According to DFT (r2SCAN), Ag₂CdGeTe₄ (I4̄) has a bulk modulus B of 43 GPa.

According to DFT (r2SCAN), Hf2Zr2O (P4/mmm) has a bulk modulus B of 138 GPa.

According to r2SCAN+rVV10, AgMg2AlTe4 (I-4) has a bulk modulus B of 44 GPa.

According to DFT (r2SCAN), NaPt₃Be₂ (P4/mmm) has a bulk modulus B of 135 GPa.

At the DFT (r2SCAN) level, Ti₄MoC₄N (R3̄m) shows a bulk modulus B of 289 GPa.

According to r2SCAN+U, Ca₂Pd₃O₈ (C2/m) has a bulk modulus B of 129 GPa.

At the r2SCAN+U level, KBaCoF₆ (F4̄3m) shows a bulk modulus B of 48 GPa.

At the DFT (r2SCAN) level, Nd₂Ta₃Si₄ (P2₁/c) shows a bulk modulus B of 146 GPa.